r2SCAN run on TiNbAs in Pnma finished: V/N = 16.7 Å³ per atom
the RPA on the volume (on r2SCAN's orbitals) run on Th2OsSn in P2_1/m finished: V0 (RPA) = 26.92 Å³ per atom